a-HfO<sub>2</sub> (6.7 OH/nm²), tris(methylcyclopentadienyl)yttrium adsorbed on a full inhibitor layer of (dimethylamino)trimethylsilane (bound by SiMe3(NMe2) + H* → SiC3H9* + C2H7N; 2.5 per nm²), 1.19 nm² cell, gas at 10 Pa by transition-state theory on ωB97M-V//r2SCAN+rVV10 (remark: not checked against measurements; one patch of a glass that a learned potential made; with estimated vibrations) => lg θ<sub>eq</sub> for molecular adsorption at 250 °C, with no reactions considered -4.8